Computed values

With r2SCAN on r2SCAN+rVV10 geometries, we obtain for a surface Zn atom (bonded to 3 O, and to Cl of the adsorbate; 1.7 Å below the adsorbate-free surface's top heavy atom) beside reacted SiCl4 (split into Cl3Si (on O and Zn) and Cl (on Ga)) on bare amorphous InGaZnO4 (coverage 0.86 per nm²) (remark: one small patch, and a learned potential made the glass; other products may be lower) a Bader effective charge of zinc in the ground state of 1.28 e and a final-state partial charge on Zn from Bader analysis, including the charge of the core hole of 1.86 e.
With r2SCAN, we obtain for a complex of Cu replacing Zn and a Zn interstitial in B4 zinc(II) oxide (charge state +1) a Zn Bader charge (one atom, 1.1 Å from the defect center) of 1.16 e, an O Bader charge (one atom, 1.8 Å from the defect center) of -1.22 e, an O Bader charge averaged over 2 atoms located 2.3 Å from the center of the defect of -1.26 e, an O Bader charge (one atom, 2.5 Å from the defect center) of -1.21 e, an O Bader charge (one atom, 3.1 Å from the defect center) of -1.30 e and a Zn Bader charge averaged over 2 atoms located 3.1 Å from the center of the defect of 1.26 e.